Calculated properties

| compound | system | method | remark | lowest principal value of the elastic dipole (positive if it expands the crystal) (charge 0) [eV] | middle principal value of the elastic dipole (positive if it expands the crystal) (charge 0) [eV] | highest principal value of the elastic dipole (positive if it expands the crystal) (charge 0) [eV] |
|---|---|---|---|---|---|---|
| 4H-silicon carbide | F-F pair (F_C–Fᵢ), lowest-energy configuration for each charge state | DFT-HSE06 | not checked against measurements | 14.7 | 15.7 | 21.1 |